First-principles data

Task: estimate the PBEsol on r²SCAN geometries result for the recoil ejection of HfBr3 from the surface of a-HfO2 with 6.7 OH per nm², modified by swapping OH for Br at 6.7 per nm² (outward-normal kick to the whole HfBr3 group incl. shared ligands, 2 Hf-O and 1 Br-Hf bonds to the surface, Hf 2.07 Å below the highest atom, 1.19 nm² cell, 0 K) (remark: not checked against measurements; a learned potential made the glass).
Answer: ΔE for removal of neutral HfBr3 to infinity (all atoms frozen) 8.52 eV

Task: estimate the HSE06 on r²SCAN geometries result for the recoil ejection of H from the surface of Si(110)–H (one H per top Si atom) modified by 1.6 nm⁻² of added H (1.25 nm² slab at 0 K, outermost H launched along the outward normal, 1 bond to substrate Si) (remark: the same calculation in r2SCAN missed its lab check on differences between elements' cohesive energies).
Answer: frozen-geometry removal energy E_rem of neutral H 3.63 eV